Task: estimate the DFT (PBE) result for Sm2RhPd3In2 (Pn-3m).
Answer: E_f -0.7 eV per atom

Q: What does hybrid DFT (HSE06) give for alpha-BaAlF5?
A: The E_f is -3.9 eV per atom.

Q: What does DFT (r2SCAN) give for VAl (Cmmm) (non-spin-polarized)?
A: The E_f is -0.3 eV per atom.

Q: What does r2SCAN+U give for Li4CuFe3O8 (R-3m)?
A: The E_f is -1.8 eV per atom.

Task: estimate the hybrid DFT (HSE06) result for CaGeF6 (R-3).
Answer: E_f -3.2 eV per atom

Task: estimate the DFT (PBE) result for BaNi2(PO4)2 (R-3).
Answer: E_f -2.0 eV per atom

Task: estimate the DFT (PBE) result for ScBC (P63/mmc).
Answer: E_f -0.6 eV per atom

Task: estimate the r2SCAN+rVV10 result for UO2(OH)2·H2O (Ama2).
Answer: E_f -1.9 eV per atom
Experiment gives UO3(H2O)2 (phase not stated) a formation enthalpy of -446.2 kcal/mol, or -1.935 eV/atom (298 K).

Task: estimate the DFT (r2SCAN) result for Hg7F12 (P4/mmm).
Answer: E_f -1.5 eV per atom

Task: estimate the DFT (r2SCAN) result for LaSbOSe2 (Pmn21).
Answer: E_f -1.9 eV per atom

Task: estimate the r2SCAN+rVV10 result for RbAu4Te2 (P-3m1).
Answer: E_f -0.2 eV per atom

Q: What does DFT (PBE) give for BaCuScS3 (Cmcm)?
A: The E_f is -1.7 eV per atom.

Task: estimate the DFT (PBE) result for K2NaMnP2 (Ibam).
Answer: E_f -0.4 eV per atom

Task: estimate the DFT (r2SCAN) result for Lu2NiIn (Fm-3m).
Answer: E_f -0.4 eV per atom

Q: What does DFT (r2SCAN) give for CaNiBi (Pnma)?
A: The E_f is -0.5 eV per atom.

Task: estimate the DFT (r2SCAN) result for PdAuSn2 (P-3m1).
Answer: E_f -0.3 eV per atom

Task: estimate the DFT (PBE) result for Cs2Pt2CrS4 (Cmcm).
Answer: E_f -0.8 eV per atom

Task: estimate the DFT (PBE) result for double perovskite Sr2CuTeO6.
Answer: E_f -1.8 eV per atom

Q: What does DFT (r2SCAN) give for CsMnFeF6 (Imma)?
A: The E_f is -2.9 eV per atom.

Task: estimate the r2SCAN+rVV10 result for NdAuSb2 (P4/nmm).
Answer: E_f -0.8 eV per atom

Q: What does HSEsol give for BaB2Se6 (Cmce)?
A: The E_f is -0.7 eV per atom.

Task: estimate the DFT (r2SCAN) result for NbNiB2 (Pnma).
Answer: E_f -0.7 eV per atom

Q: What does DFT (r2SCAN) give for AuNbI6 (R-3)?
A: The E_f is -0.3 eV per atom.

Q: What does r2SCAN+U give for MnF3 (C2/m)?
A: The E_f is -2.8 eV per atom.
Experiment gives MnF3 (C2/c) a formation enthalpy of -1071 kJ/mol (298.15 K).

Q: What does r2SCAN+rVV10 give for CsRb3Br6 (I4mm)?
A: The E_f is -1.6 eV per atom.

Task: estimate the DFT (PBE) result for CaFeRh2B2 (Cmmm).
Answer: E_f -0.5 eV per atom

Q: What does r2SCAN+U give for Co3MnO6 (R3)?
A: The E_f is -1.4 eV per atom.

Task: estimate the DFT (PBE) result for MnSi (Pm-3m).
Answer: E_f -0.3 eV per atom
Experimentally, MnSi (P213) has a formation enthalpy of -60.7 kJ/mol (298 K).

Q: What does DFT (r2SCAN) give for Cs2MnO3 (C2/m)?
A: The E_f is -1.7 eV per atom.

Task: estimate the DFT (PBE) result for rock-salt MgSe (Fm-3m).
Answer: E_f -1.2 eV per atom
In experiments on it, the formation enthalpy is -272.3 kJ/mol, or -1.411 eV/atom (rocksalt, 298 K).

Task: estimate the DFT (r2SCAN) result for ScNbVB6 (P-6m2).
Answer: E_f -0.9 eV per atom

Q: What does DFT (r2SCAN) give for KCu4Te3Se (R-3m)?
A: The E_f is -0.3 eV per atom.